formula, system, theory, film's refractive index n at 450 nm, film's extinction coefficient k at 450 nm
β-CuSe, "gap: HSE06, wavelength: 450, period: 100, width: 30, height: 150", "r2SCAN, with independent particles", 1.83, 1.21